Computed values

Task: estimate the DFT-r2SCAN result for CaGa2Se4 (No. 66).
Answer: ω_max(Γ) of the simulation cell 294.6 cm⁻¹